According to HSE06, a nitrogen-on-oxygen substitution in anatase O2Ti (total spin moment of 2 μB in the +3 charge state and 1 μB in the +2 charge state, with a metastable structure in the +2 charge state) (remark: one charge is never the lowest (negative U); such values missed their lab check) has a Franck–Condon shift dFC in charge state +3, from the geometry of charge state +2 of 1.38 eV, a SHR in charge state +3, from the geometry of charge state +2 of 32, a ħω_eff, charge state q = +3, along the +3/+2 configuration coordinate of 39 meV, a Franck–Condon shift dFC in charge state +2, from the geometry of charge state +3 of 1.38 eV, a SHR in charge state +2, from the geometry of charge state +3 of 30 and a ħω_eff, charge state q = +2, along the +3/+2 configuration coordinate of 42 meV.

At the HISS level, platinum in an interstitial position in alpha-Al2O3 (space group No. 167) (total spin moment of 1 μB in the -1 charge state and 0 μB in the -2 charge state, with a metastable structure in the -2 charge state) (remark: one charge is never the lowest (negative U); such values missed their lab check) shows a Franck–Condon shift dFC in charge state -1, from the geometry of charge state -2 of 1.59 eV, a SHR in charge state -1, from the geometry of charge state -2 of 50, a ħω_eff, charge state q = -1, along the -1/-2 configuration coordinate of 26 meV, a Franck–Condon shift dFC in charge state -2, from the geometry of charge state -1 of 1.83 eV, a SHR in charge state -2, from the geometry of charge state -1 of 37 and a ħω_eff, charge state q = -2, along the -1/-2 configuration coordinate of 44 meV.

At the DD-r²SCAN level, substitutional boron adjacent to substitutional sulfur in diamond cubic Si (net magnetization 0 μB (q = +1), 1 μB (q = 0)) (remark: such values missed their lab check) shows a Franck–Condon shift dFC in charge state +1, from the geometry of charge state 0 of 0.05 eV, a SHR in charge state +1, from the geometry of charge state 0 of 1.6, a ħω_eff, charge state q = +1, along the +1/0 configuration coordinate of 31 meV, a Franck–Condon shift dFC in charge state 0, from the geometry of charge state +1 of 0.04 eV, a SHR in charge state 0, from the geometry of charge state +1 of 1.5 and a ħω_eff, charge state q = 0, along the +1/0 configuration coordinate of 30 meV.

At the HSE06 level, a tungsten-on-hafnium substitution adjacent to a vacancy on the hafnium sublattice in monoclinic HfO2 (space group No. 14) (total spin moment of 1 μB in the +1 charge state and 0 μB in the 0 charge state, with a metastable structure in the 0 charge state) (remark: one charge is never the lowest (negative U); such values missed their lab check) shows a Franck–Condon shift dFC in charge state +1, from the geometry of charge state 0 of 1.48 eV, a SHR in charge state +1, from the geometry of charge state 0 of 44, a ħω_eff, charge state q = +1, along the +1/0 configuration coordinate of 29 meV, a Franck–Condon shift dFC in charge state 0, from the geometry of charge state +1 of 1.60 eV, a SHR in charge state 0, from the geometry of charge state +1 of 47 and a ħω_eff, charge state q = 0, along the +1/0 configuration coordinate of 30 meV.

At the r2SCAN level, a sulfur-on-oxygen substitution adjacent to a zirconium-on-silicon substitution in alpha-quartz O2Si (net magnetization 1 μB (q = +1), 0 μB (q = 0)) (remark: it has rearranged away from the named sites; such values missed their lab check) shows a Franck–Condon shift dFC in charge state +1, from the geometry of charge state 0 of 1.35 eV and a Franck–Condon shift dFC in charge state 0, from the geometry of charge state +1 of 1.42 eV.

At the r2SCAN level, a gallium-on-silicon substitution adjacent to a vacancy on the silicon sublattice in 4H-CSi (space group No. 186) (hexagonal–hexagonal Si site pair, spin magnetic moment per defect of 2 μB at charge -1 and 3 μB at charge -2) (remark: the same atoms are lower as another defect; the spin is unsure; may be a broken-symmetry spin state; the pair isn't bound at some charges; such values missed their lab check) shows a Franck–Condon shift dFC in charge state -1, from the geometry of charge state -2 of 0.21 eV, a SHR in charge state -1, from the geometry of charge state -2 of 2.9, a ħω_eff, charge state q = -1, along the -1/-2 configuration coordinate of 53 meV, a Franck–Condon shift dFC in charge state -2, from the geometry of charge state -1 of 0.21 eV, a SHR in charge state -2, from the geometry of charge state -1 of 3.0 and a ħω_eff, charge state q = -2, along the -1/-2 configuration coordinate of 54 meV.

At the HSE06 level, a rhodium-on-hafnium substitution in HfO4Zr (space group No. 7) (net magnetization 0 μB (q = -1), 1 μB (q = -2)) (remark: such values missed their lab check) shows a Franck–Condon shift dFC in charge state -1, from the geometry of charge state -2 of 1.41 eV, a SHR in charge state -1, from the geometry of charge state -2 of 34, a ħω_eff, charge state q = -1, along the -1/-2 configuration coordinate of 37 meV, a Franck–Condon shift dFC in charge state -2, from the geometry of charge state -1 of 1.50 eV, a SHR in charge state -2, from the geometry of charge state -1 of 43 and a ħω_eff, charge state q = -2, along the -1/-2 configuration coordinate of 31 meV.

According to r2SCAN, As on O's site in monoclinic ZrO2 (space group P21/c) (on the O site with 4 Zr neighbours at a mean 2.21 Å, net spin 0 μB at charge +5 and 1 μB at charge +4, in a metastable form at charge +5) (remark: it has rearranged away from the named sites; one charge is never the lowest (negative U); an unsure charge correction; such values missed their lab check) has a Franck–Condon shift dFC in charge state +5, from the geometry of charge state +4 of 1.37 eV, a SHR in charge state +5, from the geometry of charge state +4 of 47, a ħω_eff, charge state q = +5, along the +5/+4 configuration coordinate of 25 meV, a Franck–Condon shift dFC in charge state +4, from the geometry of charge state +5 of 2.44 eV, a SHR in charge state +4, from the geometry of charge state +5 of 98 and a ħω_eff, charge state q = +4, along the +5/+4 configuration coordinate of 23 meV.

According to DD-r²SCAN, hydrogen in an interstitial position in alpha-quartz GeO2 (net magnetization 0 μB (q = +1), 1 μB (q = 0)) (remark: one charge is never the lowest (negative U); from an extrapolated curve; such values missed their lab check) has a Franck–Condon shift dFC in charge state 0, from the geometry of charge state +1 of 2.19 eV and a SHR in charge state 0, from the geometry of charge state +1 of 85.

At the r²SCAN with HSE06 band edges level, a rhodium-on-gallium substitution in zinc-blende AsGa (space group No. 216) (remark: unreliable, as a larger cell changes the relaxation energy greatly) shows a reorganisation energy λ for hole capture by a centre of charge -1 of 0.15 eV.

At the HSE06 level, a vanadium-on-tin substitution in rutile O2Sn (net magnetization 0 μB (q = +1), 1 μB (q = 0)) (remark: such values missed their lab check) shows a Franck–Condon shift dFC in charge state +1, from the geometry of charge state 0 of 0.86 eV, a SHR in charge state +1, from the geometry of charge state 0 of 23, a ħω_eff, charge state q = +1, along the +1/0 configuration coordinate of 30 meV, a Franck–Condon shift dFC in charge state 0, from the geometry of charge state +1 of 1.13 eV, a SHR in charge state 0, from the geometry of charge state +1 of 32 and a ħω_eff, charge state q = 0, along the +1/0 configuration coordinate of 30 meV.

At the r2SCAN level, Zr on Sc's site in cubic Sc2O3 (space group Ia-3) (on the Sc site with 6 O neighbours at a mean 2.12 Å, net spin 1 μB at charge 0 and 0 μB at charge -1) (remark: one charge is never the lowest (negative U); such values missed their lab check) shows a Franck–Condon shift dFC in charge state 0, from the geometry of charge state -1 of 0.93 eV, a SHR in charge state 0, from the geometry of charge state -1 of 20, a ħω_eff, charge state q = 0, along the 0/-1 configuration coordinate of 38 meV, a ħω_eff, charge state q = -1, along the 0/-1 configuration coordinate of 37 meV and a PL band width W(0 K) for hole capture by the -1 state of 0.54 eV.

According to r2SCAN, a boron-on-silicon substitution adjacent to a carbon-on-silicon substitution in β-N4Si3 (space group No. 176) (total spin moment of 1 μB in the 0 charge state and 0 μB in the -1 charge state, with a metastable structure in the 0 charge state) (remark: the pair isn't bound at some charges; from an extrapolated curve; such values missed their lab check) has a Franck–Condon shift dFC in charge state 0, from the geometry of charge state -1 of 0.41 eV and a SHR in charge state 0, from the geometry of charge state -1 of 6.0.

According to DD-r²SCAN, a beryllium-on-gallium substitution adjacent to a zinc-on-gallium substitution in wurtzite GaN (net magnetization 1 μB (q = +1), 0 μB (q = 0)) (remark: one charge is never the lowest (negative U); from an extrapolated curve; such values missed their lab check) has a Franck–Condon shift dFC in charge state +1, from the geometry of charge state 0 of 1.12 eV and a SHR in charge state +1, from the geometry of charge state 0 of 20.

According to DD-r²SCAN, a vacancy on the oxygen sublattice in periclase (MgO) (net magnetization 1 μB (q = +1), 0 μB (q = 0)) (remark: such values missed their lab check) has a Franck–Condon shift dFC in charge state +1, from the geometry of charge state 0 of 1.27 eV, a SHR in charge state +1, from the geometry of charge state 0 of 18, a ħω_eff, charge state q = +1, along the +1/0 configuration coordinate of 64 meV, a Franck–Condon shift dFC in charge state 0, from the geometry of charge state +1 of 1.26 eV, a SHR in charge state 0, from the geometry of charge state +1 of 18 and a ħω_eff, charge state q = 0, along the +1/0 configuration coordinate of 64 meV.

According to HISS, Se on O's site in β-Ga2O3 (space group C2/m) (on the O site with 3 Ga neighbours at a mean 1.91 Å, net spin 1 μB at charge +1 and 0 μB at charge 0) (remark: one charge is never the lowest (negative U); such values missed their lab check) has a Franck–Condon shift dFC in charge state +1, from the geometry of charge state 0 of 1.05 eV, a SHR in charge state +1, from the geometry of charge state 0 of 34, a ħω_eff, charge state q = +1, along the +1/0 configuration coordinate of 25 meV, a Franck–Condon shift dFC in charge state 0, from the geometry of charge state +1 of 1.14 eV, a SHR in charge state 0, from the geometry of charge state +1 of 36 and a ħω_eff, charge state q = 0, along the +1/0 configuration coordinate of 26 meV.

According to HSE06, S on N's site next to a vacancy of Al in wurtzite AlN (space group P63mc) (net spin 3 μB at charge +1 and 2 μB at charge 0) (remark: the spin is unsure; such values missed their lab check) has a Franck–Condon shift dFC in charge state +1, from the geometry of charge state 0 of 0.78 eV, a SHR in charge state +1, from the geometry of charge state 0 of 12, a ħω_eff, charge state q = +1, along the +1/0 configuration coordinate of 60 meV, a Franck–Condon shift dFC in charge state 0, from the geometry of charge state +1 of 0.71 eV, a SHR in charge state 0, from the geometry of charge state +1 of 9.9 and a ħω_eff, charge state q = 0, along the +1/0 configuration coordinate of 63 meV.

According to DD-r²SCAN, a boron-on-beryllium substitution in wurtzite BeO (space group No. 186) (total spin moment of 1 μB in the -2 charge state and 0 μB in the -3 charge state, with a metastable structure in the -3 charge state) (remark: it has rearranged away from the named sites; one charge is never the lowest (negative U); such values missed their lab check) has a Franck–Condon shift dFC in charge state -2, from the geometry of charge state -3 of 2.48 eV, a SHR in charge state -2, from the geometry of charge state -3 of 41, a ħω_eff, charge state q = -2, along the -2/-3 configuration coordinate of 55 meV, a Franck–Condon shift dFC in charge state -3, from the geometry of charge state -2 of 2.02 eV, a SHR in charge state -3, from the geometry of charge state -2 of 36 and a ħω_eff, charge state q = -3, along the -2/-3 configuration coordinate of 49 meV.

At the HSE06 level, Rh on Ti's site in tetragonal SrTiO3 (space group I4/mcm) (net spin 2 μB at charge +1 and 1 μB at charge 0) (remark: depends on the cell's size; may include a distortion of the host itself; such values missed their lab check) shows a Franck–Condon shift dFC in charge state +1, from the geometry of charge state 0 of 0.84 eV, a SHR in charge state +1, from the geometry of charge state 0 of 17, a ħω_eff, charge state q = +1, along the +1/0 configuration coordinate of 39 meV, a Franck–Condon shift dFC in charge state 0, from the geometry of charge state +1 of 0.89 eV, a SHR in charge state 0, from the geometry of charge state +1 of 18 and a ħω_eff, charge state q = 0, along the +1/0 configuration coordinate of 40 meV.